According to r²SCAN+U, Mn2P4O13 (P21/c) has a net magnetic moment μ of 0.00 μB/atom.
According to r2SCAN, Hf2Zr3In3 (P63/mcm) (no spin) has an average volume per atom of 22.7 Å^3/atom.
According to r2SCAN, Sc3IrC4 (C2/m, No. 12) has a net magnetic moment μ of 0.00 μB/atom.
At the r²SCAN+rVV10 level, PbSiTe3 (P-31m) shows a net magnetic moment μ of 0.00 μB/atom.
At the r2SCAN level, GeAs2Te4 (R-3m, No. 166) shows a net magnetic moment μ of 0.00 μB/atom.
According to r2SCAN, Li3RhH4 (Cmcm, No. 63) has a net magnetic moment μ of 0.00 μB/atom.
At the r2SCAN level, TiVP (Pnma, No. 62) shows a bulk elastic modulus of 197 GPa.
At the the RPA on formation and cohesion (on r²SCAN's orbitals) level, ZrPt8 (I4/mmm, No. 139) (remark: from hcp Zr) shows a RPA formation energy of -0.544 eV per atom.